Formula	Case	Functional	Remark	Quadrupole coupling C_Q of ¹¹⁵In [MHz]	Field-gradient asymmetry η
low-density a-InGaZnO4 model with ρ = 4.75 g·cm⁻³	In atom (bonded to 6 O at 2.08 to 2.64 Å), defect-free, quenched sample 6	r²SCAN	such values missed their lab check, which had only other elements; a learned potential made the glass; the sign means little, as η is near 1	-212	0.98